[hybrid DFT (HSE06)] (100) HfWO₄ surface [P2₁, No. 4], slab thickness = 9.8 Å: electron affinity χ = 4.16 eV
[HSE06@PBE] YCl₃ [C2/m, No. 12], nanosheet, 2-layer slab: electron affinity χ = 2.83 eV
[DFT-PBEsol] (101̄1) Sc₂O₃ surface [P3̄m1, No. 164], slab thickness = 10.3 Å: electron affinity χ = 1.83 eV
[PBE+D3(BJ)] CdI2-type MgBr₂, nanosheet, number of layers: 1: electron affinity χ = 2.47 eV
[RPBE] (112̄0) wurtzite BP surface, slab thickness = 7.9 Å: electron affinity χ = 4.48 eV
[DFT (LDA)] CsI [Fm-3m], (001) surface, 15.3 Å film: electron affinity χ = 1.32 eV [expt.: CsI (Pm-3m): electron affinity = 0.1 eV]
[DFT (LDA)] (110) chalcopyrite AgGaS₂ surface [I4̄2d, No. 122], slab thickness = 5.9 Å: electron affinity χ = 4.56 eV
[DFT (r2SCAN)] BAs, thin (110)-oriented layer, t ≈ 14 Å, outermost As atoms replaced with N: electron affinity χ = 4.55 eV
[DFT (r2SCAN)] (112̄0) Cd₂HgS₂Te surface [P3m1, No. 156], slab thickness = 8.6 Å: electron affinity χ = 4.16 eV
[HSE06@PBE] (112̄0) MgCd₂S₂Se surface [P3m1, No. 156], slab thickness = 8.4 Å: electron affinity χ = 3.94 eV
[DFT-PBEsol] SiGe2N4 [P21/m], (010) surface, 6.0 Å film: electron affinity χ = 4.79 eV
[DFT-PBEsol] (010) InGaAl₂Sb₄ surface [Cm, No. 8], slab thickness = 11.0 Å: electron affinity χ = 4.22 eV
[DFT-PBE] (100) Sr₂HfZrO₆ surface [I4/m, No. 87], slab thickness = 11.6 Å: electron affinity χ = 2.07 eV
[DFT (LDA)] (100) ScTaO₄ surface [I4̄m2, No. 119], slab thickness = 3.9 Å: electron affinity χ = 3.58 eV
[DFT-PBEsol] (112̄0) SbBN₂ surface [R3m, No. 160], slab thickness = 7.2 Å (remark: doubtful: the cells may differ in a second way, such as a distortion that only some of them made, so their differences needn't come from the stated change): electron affinity χ = 3.74 eV
[hybrid DFT (HSE06)] (112̄0) HgZn₄Se₃Te₂ surface [R3m, No. 160], slab thickness = 8.3 Å: electron affinity χ = 3.54 eV